Simulation summary

The (100) facet of tetragonal WSi2 (8.1 Å film) was studied in PBE, where its work function equals 4.98 eV. Experimentally, WSi2 (I4/mmm) has a work function of 4.7 eV (300 K).

TiWAgCu2 in I4mm was studied in PET-OMat-S (machine-learned potential), where its elastic constant C44 equals 78.71 GPa, its Poisson's ratio (Hill average) equals 0.356, its longitudinal speed of sound in a polycrystal equals 4.412 km/s, its transverse speed of sound in a polycrystal equals 2.089 km/s and its elastic Debye temperature equals 285.4 K.

Within PBEsol, a neutral N vacancy (next to 4 Mo and 2 Ti) in TiMoN2 in C2/m (32-atom cell) is found to have a density of states within about 0.4 eV of the Fermi level of 0.414 states/eV per atom.

Pt9GaSn2 in P-3m1, No. 164 was studied in PBEsol, where its density equals 18.27 g/cm³, its mean distance to the nearest neighbour equals 2.777 Å, its lattice constant a equals 5.616 Å, its lattice constant c equals 6.866 Å, its mean distance from Ga to its 12 nearest neighbours equals 2.787 Å and its mean distance from Sn to its 12 nearest neighbours equals 2.817 Å.

Mn4CoNiCu2Sb4 in I-42m, No. 121 was studied in MACE-MPA-0 (machine-learned potential), where its bulk modulus equals 82 GPa.

Within PBE+D3, the (11-20) surface of PbGe3 in P3m1 (10.5 Å film) is found to have a density of states within about 0.2 eV of the Fermi level of 0.319 states/eV per atom.

Within PBE+D3(BJ), a neutral W vacancy in NbWS2Se2 in P-6m2 (24-atom cell) is found to have a density of states within about 0.4 eV of the Fermi level of 0.674 states/eV per atom.

The point defect V_As^{0} in BaTi2As2O in P4/mmm, No. 123 (24-atom cell, from the pure elements) was studied in PBEsol (remark: doubtful: it includes the strain energy of another functional's geometry), where its defect formation energy equals 2.66 eV.

Within LDA, AuAsP2Se7 in C2 (remark: doubtful: the gap is so narrow that the bands may be inverted) is found to have a hole mass (harmonic mean over directions) of 0.695 m_e.

Within PBE, the (111) facet of diamond cubic Si (18.9 Å film, hydrogen-capped) is found to have an ionization potential of 4.73 eV.

Within PW91, the (110) facet of NaCl-type SrTe (4.7 Å film) is found to have an ionization potential of 4.66 eV.

The point defect F_O (site 1 of 3) in a sheet of PAsO4 (1 in 16) was studied in PBE, where its lattice constant a equals 5.080 Å, its height between the outermost atoms equals 5.220 Å, its mean distance from the doped site to its nearest neighbour equals 1.560 Å and its change in area per atom equals 4.272 %.